At the r2SCAN shifted to the HSE06 gap level, FrCuGaF6 (Imma) shows a refractive index n (λ → ∞) of 1.49, an optical permittivity ε_opt of 2.22, a n(589 nm) of 1.50, a static electronic birefringence of 0.041, a Δn(589 nm) of 0.045 and an Abbe number V_d of 84. According to r2SCAN+rVV10, Sr3Ge2P4 (P21/c) has an energy separation ΔE to the next valence band of 0.12 eV. According to r2SCAN meta-GGA, Hf2CuSi2 (C2/m) has a Cu-site V_zz of -2.10 ×10²¹ V/m², an EFG asymmetry parameter η at the Cu site of 0.78, an abs(C_Q) for Cu of 11.2 MHz and a highest zero-field quadrupole resonance frequency of the Cu nuclei of 6.12 MHz. According to r2SCAN meta-GGA, Ti2MnB2 (P4/mbm) has a Ti-site V_zz of -1.46 ×10²¹ V/m², an EFG asymmetry parameter η at the Ti site of 0.19, an abs(C_Q) for Ti of 8.73 MHz, a highest zero-field quadrupole resonance frequency of the Ti nuclei of 1.86 MHz, a Mn-site V_zz of 4.12 ×10²¹ V/m² and an EFG asymmetry parameter η at the Mn site of 0.00.